VSe2 (P-3m1) by PBE+D3(BJ) (remark: not the ground state) => net moment 0.1 μB/atom
Fe3Co2 (R-3m), (0001) surface, 8.2 Å film by PBE => net moment 2.3 μB/atom
AlNiCo2 (I4/mmm), (100) slab, 3.5 Å slab by PBEsol => net moment 0.9 μB/atom
FePtNi2 (Pmmm) by r2SCAN => net moment 1.2 μB/atom
LiCoF4 (P21/c) by HSE06 (remark: not the ground state) => net moment 0.3 μB/atom
CrOCl (Pmmn), 2D sheet, 2 ML by rVV10 => net moment 1.0 μB/atom
Al4Eu (I4/mmm), (100) slab, 4.3 Å slab by LDA => net moment 1.5 μB/atom
Ni3Pd (P21/m), (010) slab, 3.6 Å slab by PBEsol => net moment 0.6 μB/atom
B20 MnSi (P213), (001) surface, 6.7 Å film by PBEsol => net moment 0.9 μB/atom
Cu4Ag2NiCo (P4/nmm) by LDA => net moment 0.1 μB/atom
SnMn2Ti (Ama2), (100) slab, 4.4 Å slab by PW91 (remark: doubtful) => net moment 1.1 μB/atom
L12 GaFe3, (111) slab, 8.3 Å slab by PBEsol => net moment 1.7 μB/atom
Co4Fe (C2/m), (100) slab, 10.7 Å slab by PBEsol => net moment 1.9 μB/atom
Cr, (111) surface slab, thickness ≈ 11 Å, Co substituted for the outermost Cr by LDA => net moment 0.0 μB/atom
orthorhombic CoTe2, (010) slab, 15.7 Å slab by PBEsol (remark: doubtful) => net moment 0.0 μB/atom
D03 Mn3Ge by PW91 (remark: doubtful) => net moment 0.3 μB/atom; vs experiment: Mn3Ge (D0_22, I4/mmm): saturation moment per atom = 0.23 μB (298 K, composition Mn3.4Ge)
orthorhombic VCrO4 (Cmcm), (110) slab, 9.3 Å slab by PBE => net moment 0.5 μB/atom
Ni (Fm-3m), (001) slab, 3.5 Å slab by PW91 => net moment 0.7 μB/atom
FeSb (P63/mmc), (11-20) slab, 8.0 Å slab by PBEsol => net moment 1.0 μB/atom
corundum-type V2O3 (R-3c), (0001) surface, 7.2 Å film by PBE => net moment 0.7 μB/atom
1T-FeCl2 (P-3m1), 2D sheet, 4 ML by rev-vdW-DF2 => net moment 1.3 μB/atom
AuNiMn2 (P4/mmm), (110) slab, 6.3 Å slab by LDA => net moment 2.1 μB/atom
CuCo (P63/mmc), (10-10) slab, 8.5 Å slab by PBEsol => net moment 0.8 μB/atom
L10 PdNi (P4/mmm), (110) surface, 7.5 Å film by r2SCAN => net moment 0.6 μB/atom